{"compound": "InGeS3", "space_group": "C2/m", "method": "LDA", "volume [Å³ per atom]": 21}
{"compound": "K2PtSe2", "space_group": "Cmc21", "method": "PBEsol", "volume [Å³ per atom]": 27}